Crystal  Case  Functional  Remark  Result
amorphous SiO₂ with 4.1 OH/nm²  reaction C3H9Si* + NH3 → C3H11NSi + H* at a full inhibitor layer of (dimethylamino)trimethylsilane (bound by SiMe3(NMe2) + H* → SiC3H9* + C2H7N; 2.8 per nm²), 1.45 nm² supercell, gas pressure 10 Pa  transition-state theory on r²SCAN+rVV10  this method missed its lab check on layers' densities and losses; one patch of a glass that a learned potential made; the loss may only thin the layer; the slab has a lower form  log10 of the net rate per site in s⁻¹ at 150 °C, ignoring competing reactions -11.5; log10 of the net rate per site in s⁻¹ at 250 °C, ignoring competing reactions -9.3; log10 of the net rate per site in s⁻¹ at 350 °C, ignoring competing reactions -7.8; log10 of the net rate per site in s⁻¹ at 450 °C, ignoring competing reactions -6.7
bare (0001) face of ruthenium  reaction [C6H5N]H* + Ta(NMe2)5 → [C6H5N]Ta(NMe2)4* + HNMe2 (Ta(NMe2)5 = pentakis(dimethylamido)tantalum) at a full inhibitor layer of aniline (bound by aniline → C6H6N* + ½ H2; 1.9 per nm²), 1.57 nm² supercell, gas pressure 10 Pa  transition-state theory on r²SCAN+rVV10  not checked against measurements; with estimated vibrations  log10 of the net rate per site in s⁻¹ at 150 °C, ignoring competing reactions -6.0; log10 of the net rate per site in s⁻¹ at 250 °C, ignoring competing reactions -6.2; log10 of the net rate per site in s⁻¹ at 350 °C, ignoring competing reactions -6.3
bare Cu(111)  reaction Hf(NO3)4 → HfN4O12* (with its ring open) at a full inhibitor layer of aniline (bound by aniline → C6H6N* + ½ H2; 5.4 per nm²), 1.48 nm² cell, gas at 10 Pa  transition-state theory on r²SCAN+rVV10  not checked against measurements; a surface atom is drawn up, over an unknown barrier; an unconfirmed saddle; its electronic state is in doubt; the product can fall back, so it assumes a further step that takes 1 s; with estimated vibrations  log10 of the net rate per site in s⁻¹ at 150 °C, ignoring competing reactions -14.7; log10 of the net rate per site in s⁻¹ at 250 °C, ignoring competing reactions -14.6; log10 of the net rate per site in s⁻¹ at 350 °C, ignoring competing reactions -14.5
amorphous Al2O3 with 7.2 OH per nm²  reaction O-H* + Si3H8 → O-SiH(SiH3)2* + H2, 1.11 nm² cell, gas at 10 Pa  transition-state theory on optB88-vdW//r²SCAN+rVV10  r2SCAN+rVV10 missed its lab check on sticking probabilities; a higher saddle may lie on the way; includes a surface proton's move; one patch of a glass that a learned potential made; other bonds change too; the slab has a lower form  log10 of the net rate per site in s⁻¹ at 150 °C, ignoring competing reactions -2.7; log10 of the net rate per site in s⁻¹ at 250 °C, ignoring competing reactions -2.5; log10 of the net rate per site in s⁻¹ at 350 °C, ignoring competing reactions -2.4; log10 of the net rate per site in s⁻¹ at 450 °C, ignoring competing reactions -2.3
amorphous HfO₂ with 6.7 OH/nm²  reaction O-H* + HfCp2Me2 → O-Hf(C5H5)2Me* + CH4 (HfCp2Me2 = bis(cyclopentadienyl)dimethylhafnium) at a full inhibitor layer of (dimethylamino)trimethylsilane (bound by SiMe3(NMe2) + H* → SiC3H9* + C2H7N; 2.5 per nm²), 1.19 nm² supercell, gas pressure 10 Pa  transition-state theory on r²SCAN+rVV10  not checked against measurements; one patch of a glass that a learned potential made; with estimated vibrations  log10 of the net rate per site in s⁻¹ at 150 °C, ignoring competing reactions -19.6; log10 of the net rate per site in s⁻¹ at 250 °C, ignoring competing reactions -16.4; log10 of the net rate per site in s⁻¹ at 350 °C, ignoring competing reactions -14.2
bare (110) face of tungsten  reaction AlEt3 → AlEt2* + Et* (AlEt3 = triethylaluminium) at a full inhibitor layer of (dimethylamino)trimethylsilane (bound by SiMe3(NMe2) → SiC5H14N* + ½ H2; 2.0 per nm²), 1.48 nm² supercell, gas pressure 10 Pa  transition-state theory on r²SCAN+rVV10  not checked against measurements; from a constrained structure, not a true saddle; the product can fall back, so it assumes a further step that takes 1 s; the top may be a constrained point on the way into the layer; with estimated vibrations  log10 of the net rate per site in s⁻¹ at 150 °C, ignoring competing reactions -1.6; log10 of the net rate per site in s⁻¹ at 250 °C, ignoring competing reactions -1.9; log10 of the net rate per site in s⁻¹ at 350 °C, ignoring competing reactions -3.8
F-terminated TiN(111) (a full F monolayer on the sites of the next N layer)  reaction F* + BuSH → SBu* + HF (BuSH = butanethiol), 0.93 nm² supercell, gas pressure 10 Pa  transition-state theory on optB88-vdW//r²SCAN+rVV10  r2SCAN+rVV10 missed its lab check on sticking probabilities  log10 of the net rate per site in s⁻¹ at 150 °C, ignoring competing reactions -16.4; log10 of the net rate per site in s⁻¹ at 250 °C, ignoring competing reactions -13.6; log10 of the net rate per site in s⁻¹ at 350 °C, ignoring competing reactions -11.6; log10 of the net rate per site in s⁻¹ at 450 °C, ignoring competing reactions -10.2
amorphous Si₃N₄ film surface with NH₂ and NH site densities of 4.3 and 4.3 nm⁻², respectively  reaction NH2* + Hhfac → hfac* + NH3 (Hhfac = hexafluoroacetylacetone (enol)), 1.16 nm² supercell, gas pressure 10 Pa  transition-state theory on ωB97M-V//r²SCAN+rVV10  r2SCAN+rVV10 missed its lab check on sticking probabilities; a lower path may exist; its edge-sharing tetrahedra may be unusually reactive; one patch of a glass that a learned potential made; the slab has a lower form  log10 of the net rate per site in s⁻¹ at 150 °C, ignoring competing reactions -1.1; log10 of the net rate per site in s⁻¹ at 250 °C, ignoring competing reactions -1.1; log10 of the net rate per site in s⁻¹ at 350 °C, ignoring competing reactions -1.1; log10 of the net rate per site in s⁻¹ at 450 °C, ignoring competing reactions -1.1